Computed values

Task: estimate the LDA result for the (001) surface of SrPtIn (P2<sub>1</sub>3, cubic) (slab thickness = 7.0 Å) (remark: doubtful).
Answer: WF 4.02 eV